Calculated properties

[SevenNet-0 (machine-learned potential)] Y2Ir3Ga in #166, neutral Ir-on-Y antisite (Ir_Y), 48-atom host supercell, chemical potentials taken from the elemental phases: formation energy = 1.80 eV
[PET-OMat-S (machine-learned potential)] Ba6PdAu2Ag in #146, neutral Ba vacancy (V_Ba) (site 2 of 2), 30-atom host supercell, chemical potentials taken from the elemental phases: formation energy = 1.37 eV
[r2SCAN+rVV10] Mg6Sn5Bi in #12, neutral Mg vacancy (V_Mg) (next to 2 Bi, 4 Mg and 6 Sn), 24-atom host supercell, chemical potentials taken from the elemental phases (remark: doubtful: it includes the strain energy of another functional's geometry): formation energy = 0.31 eV
[SevenNet-0 (machine-learned potential)] CoC4N2H4Cl2, neutral C vacancy (V_C) in a sheet, 26-atom host supercell, chemical potentials taken from the elemental phases: formation energy = 1.91 eV
[PBEsol] MgMoO4 in Cmcm, neutral Mg vacancy, 36-atom cell, from the pure elements: formation energy = 9.79 eV
[PBEsol] InGaAl2P4 in #115, neutral In vacancy (V_In), 32-atom host supercell, chemical potentials taken from the elemental phases (remark: doubtful): formation energy = 4.18 eV
[AM05] Sr2Ir2GaSi in P4mm, neutral Ir-on-Ga antisite, 24-atom cell, from the pure elements (remark: doubtful: it includes the strain energy of another functional's geometry): formation energy = 2.10 eV
[AM05] Cr3Se4 in #2, neutral Se-on-Cr antisite (Se_Cr) (site 2 of 2), 28-site supercell, μ_Cr at the Cr-rich limit (remark: doubtful: it includes the strain energy of another functional's geometry): formation energy = 3.11 eV
[PBEsol] InAlPSb in #8, neutral P vacancy (V_P) (site 2 of 4), 32-atom host supercell, chemical potentials taken from the elemental phases: formation energy = 3.12 eV
[PET-MAD-S 1.6 (machine-learned potential)] Ca3Au4Zn7 in #2, neutral Zn-on-Au antisite (Zn_Au) (5-fold site), 28-atom host supercell, chemical potentials taken from the elemental phases: formation energy = 0.85 eV
[r2SCAN+D3(BJ)-ATM] Sr2SiS4 in #40, neutral Si vacancy (V_Si), 28-atom host supercell, chemical potentials taken from the elemental phases: formation energy = 5.04 eV
[PBEsol] HfNb2TiO8 in Pmm2, neutral Nb vacancy (site 1 of 2), 24-atom cell, from the pure elements: formation energy = 4.54 eV
[PBEsol] HfPdSn in #186, neutral Sn-on-Hf antisite (Sn_Hf), 36-atom host supercell, chemical potentials taken from the elemental phases: formation energy = 2.03 eV
[AM05] BaZnAlSi2 in I-4m2, neutral Ba vacancy, 25-atom cell, from the pure elements (remark: doubtful: it includes the strain energy of another functional's geometry): formation energy = 2.49 eV
[LDA] In2Al2P3As in #156, neutral In vacancy (V_In) (site 2 of 2), 32-atom host supercell, chemical potentials taken from the elemental phases (remark: doubtful: it includes the strain energy of another functional's geometry): formation energy = 4.11 eV
[LAK] HfTi4C5 in #139, neutral Ti vacancy (V_Ti) (site 2 of 2), 50-atom host supercell, chemical potentials taken from the elemental phases (remark: doubtful: it includes the strain energy of another functional's geometry): formation energy = 9.14 eV
[vdW-DF-C09] Al3NP2 in #156, neutral Al vacancy (V_Al) (site 6 of 6), 48-atom host supercell, chemical potentials taken from the elemental phases (remark: doubtful: it includes the strain energy of another functional's geometry): formation energy = 5.44 eV
[PBEsol] Sr2PtZn3Ga4 in #115, neutral Zn vacancy (V_Zn) (4-fold site), 30-atom host supercell, chemical potentials taken from the elemental phases: formation energy = 0.67 eV
[PET-OMAD-S (machine-learned potential)] InGa3P2As2 in Amm2, neutral Ga vacancy (site 1 of 2), 32-atom cell, from the pure elements: formation energy = 3.41 eV
[PET-OMat-S (machine-learned potential)] W5MoAl2 in P-4m2, neutral Mo vacancy, 32-atom cell, from the pure elements: formation energy = 3.12 eV
[LAK] Hf4NiAl in I422, neutral Hf-on-Ni antisite, 24-atom cell, from the pure elements (remark: doubtful: it includes the strain energy of another functional's geometry): formation energy = 2.19 eV
[HSE06] PtPdNi4 in F-43m, neutral Ni vacancy, 24-atom cell, from the pure elements (remark: doubtful: it includes the strain energy of another functional's geometry): formation energy = -3.34 eV
[PBEsol] Ca8AuBi5 in #82, neutral interstitial C atom (C_i), 28-atom host supercell, chemical potentials taken from the elemental phases: formation energy = 2.98 eV
[r2SCAN] Au2Ag2In in R3m, neutral Au-on-Ag antisite (next to 9 Ag and 3 Au), 35-atom cell, from the pure elements: formation energy = -0.11 eV
[PBEsol] In6Ga2P3As5 in #1, neutral Ga vacancy (V_Ga) (next to 1 As and 3 P), 32-atom host supercell, chemical potentials taken from the elemental phases: formation energy = 3.71 eV
[r2SCAN] LaPt2Zn2 in #123, neutral Pt vacancy (V_Pt), 30-atom host supercell, chemical potentials taken from the elemental phases: formation energy = 2.34 eV
[LDA] Ca2Rh3P in R-3m, neutral Ca vacancy, 24-atom cell, from the pure elements (remark: doubtful: it includes the strain energy of another functional's geometry): formation energy = 2.56 eV
[MACE-MPA-0 (machine-learned potential)] Ga3Al5As8 in #6, neutral As vacancy (V_As) (site 5 of 8), 64-atom host supercell, chemical potentials taken from the elemental phases: formation energy = 3.15 eV
[PET-OMat-S (machine-learned potential)] ZrTi4NbN6 in #156, neutral Zr-on-Ti antisite (Zr_Ti) (site 1 of 4), 48-atom host supercell, chemical potentials taken from the elemental phases (remark: doubtful: the cells may differ in a second way, such as a distortion that only some of them made, so their differences needn't come from the stated change): formation energy = 0.04 eV
[r2SCAN+SOC] Hf2Nb2CN3 in #123, neutral N vacancy (V_N) (next to 4 Hf and 2 Nb), 32-atom host supercell, chemical potentials taken from the elemental phases (remark: doubtful: it includes the strain energy of another functional's geometry): formation energy = 2.77 eV
[PBEsol] Ca2AgAl7 in P4mm, neutral Al vacancy (site 3 of 5), 40-atom cell, from the pure elements: formation energy = 0.92 eV
[r2SCAN] TaNb3VN5 in #38, neutral Ta vacancy (Vac_Ta), 50-atom host supercell, chemical potentials taken from the elemental phases: formation energy = 3.45 eV